Formula, Space group, Case, Method, Remark, Result
gas-phase ligand exchange Pt(MeCp)(CH3)3 + BH3 → PtH(MeCp)(CH3)2 + BH2CH3, -, -, PW6B95-D3(BJ)//ωB97X-D3(BJ), not checked against measurements, reaction enthalpy at 298 K -70.0 kJ/mol
reaction 3/2 Zn(C2H5)2(g) + RuOF4(g) → Ru(s) + 3/2 ZnF2(g) + 1/2 CF2O(g) + 5/2 C2H6(g) + 1/2 CO(g), -, -, RPBE//rev-vdW-DF2, "this method missed its lab check, putting depositions too far uphill", electronic reaction energy -5.09 eV; reaction free energy with each gas at 1 bar (200 °C) -6.59 eV; reaction free energy with each gas at 1 bar (300 °C) -6.89 eV; reaction free energy with each gas at 1 bar (400 °C) -7.19 eV
PH₃ on substrate-free graphene, -, "undissociated, 0.77 molecules/nm²", RPBE-D3//r²SCAN+rVV10, not checked against measurements, adsorption energy (negative if bound) -0.19 eV
am-In₂O₃, -, "In atom (neighbours O at 2.07, 2.19, 2.25, 2.26 and 2.59 Å; H at 1.84 Å; nearest metal In at 3.23 Å; 1.84 Å from the defect) at an O vacancy holding two H (charge 0; as two H on metals; the missing O was bonded to 4 In; nearest metals In at 2.0 Å, In at 2.1 Å, In at 2.9 Å, In at 3.2 Å and In at 3.6 Å)", r2SCAN, "such values missed their lab check, which had only other elements; a learned potential made the glass; the structure isn't a minimum in HSE06", quadrupole coupling C_Q of ¹¹⁵In 333 MHz; field-gradient asymmetry η 0.35
2H-MoTe₂ (P63/mmc) with 12.5% of the Mo atoms replaced by Ta (1.6×10²¹ cm⁻³), -, "bulk layered host at its undoped r2SCAN+rVV10 lattice constants, regularly spaced neutral dopants, without spin-orbit effects", LAK on r²SCAN+rVV10 geometries, the same calculation in HSE06 missed its lab check; the sampled k-points may miss some valleys, optical effective mass (undoped host with as many holes in jellium) 1.41 m_e; unscreened plasma energy (undoped host with as many holes in jellium) 1.26 eV
P21/c ZrO₂ with 6.25% of the cations replaced by La and 6.25% by Ta, -, "epitaxial constraint: polar phase (001), biaxial strain 0%, orientation of lowest energy for this phase, 1 SQS, Zr₂₈La₂Ta₂O₆₄", r2SCAN, not checked against measurements, shortest edge of the pseudocubic cell 5.108 Å; middle edge of the pseudocubic cell 5.309 Å; longest edge of the pseudocubic cell 5.332 Å
polar orthorhombic (Pca21) Hf0.5Zr0.5O2 with Y on 12.5% of the cation sites and W on 6.25% of the cation sites, -, "stress-free, one quasi-random Hf13Zr13Y4W2O64 cell", HSE06, not checked against measurements, lattice constant a 5.299 Å; lattice constant b 5.077 Å; lattice constant c 5.102 Å
atomic H adsorbed on Al/Ni-terminated NiAl(110) precovered with 0.6 Ni(Cp) per nm², -, supercell area of 1.64 nm², rev-vdW-DF2, -, shortest bond from adsorbate H to surface Ni 1.70 Å; shortest bond from adsorbate H to surface Al 1.98 Å
isolated H⁰–Cr⁰ atom pair, -, "lowest electronic state found, head-on collision, vs. center-of-mass energy", scalar-relativistic Hartree-Fock, not checked against measurements, distance of closest approach (at 1000 eV) 0.1476 Å; distance of closest approach (at 3000 eV) 0.0716 Å
NH₂(ads) → NH(ads) + H(ads) on Al₃Sc(111) with mixed Al/Sc termination, -, -, rev-vdW-DF2, this method missed its lab check, activation barrier from the adsorbed reactant 0.96 eV
"H-covered Si(001)-2×1, strained by +3.0% in its plane", -, "reaction H* + H* → H2(g) (recombinative desorption) at the two atoms of one dimer (Si-H and Si-H), 2.51 nm² cell", HSE06-D3(BJ)//r²SCAN+rVV10 with a ωB97M-V cluster correction, r2SCAN+rVV10 missed its lab check on barriers, activation barrier 2.84 eV; reverse barrier (from the adsorbed products) 0.62 eV
SrZn5, Pnma, "r2SCAN structure, axes b < c < a", HSE06 + Boltzmann transport with a constant relaxation time, the same calculation in r2SCAN missed its lab check on Hall coefficients for a constant mean free path; a component's sign depends on the scattering that is assumed, ordinary weak-field Hall coefficient at 295 K (negative if electron-like) (field along a) 1.25 ×10⁻¹⁰ m³/C; ordinary weak-field Hall coefficient at 295 K (negative if electron-like) (field along b) 0.332 ×10⁻¹⁰ m³/C; ordinary weak-field Hall coefficient at 295 K (negative if electron-like) (field along c) -0.043 ×10⁻¹⁰ m³/C; ordinary weak-field Hall coefficient at 295 K (negative if electron-like) (averaged over directions) 0.513 ×10⁻¹⁰ m³/C
β-Si3N4, P63/m, "P on N's site, charge -1, spin 1/2, on the N site with 3 Si at a mean 1.74 Å, about C1 symmetry", DD-PBE0 on HSE06 geometries, this charge is never the stable one, net spin on all the N atoms 0.36 electrons; net spin on all the P atoms 0.01 electrons; net spin on all the Si atoms 0.64 electrons
wurtzite GaN doped with 33.3% La on the cation sites, -, "(0001) layer biaxially strained by -3%, one Ga₃₂La₁₆N₄₈ quasirandom cell, no configurational averaging", PBEsol, not checked against measurements, static permittivity perpendicular to c (at fixed strain) 18.00; static permittivity along c (at fixed strain) 20.36
Ir(111) slab with a p(2×2) array of O adatoms in threefold fcc positions (¼ monolayer), -, "reacted GaMe3 (split into CH3Ga (on Ir) and 2 × CH3 (on Ir)), coverage 0.98 × 10¹⁴ cm⁻²", r²SCAN on r²SCAN+rVV10 geometries, other products may be lower, work function with the adsorbate 4.92 eV
amorphous Al₂O₃ with 7.2 OH/nm², -, "tricarbonyl(trimethylenemethane)ruthenium adsorbed on a full inhibitor layer of acetylacetone (enol) (bound by Hacac + OH* → C5H7O2* + H2O; 3.6 per nm²), surface cell area 1.11 nm²", transition-state theory on ωB97M-V//r²SCAN+rVV10, not checked against measurements; one patch of a glass that a learned potential made; the slab has a lower form; with estimated vibrations, log10 of the rate constant of molecular desorption in s⁻¹ (150 °C) 11.1; log10 of the rate constant of molecular desorption in s⁻¹ (250 °C) 12.4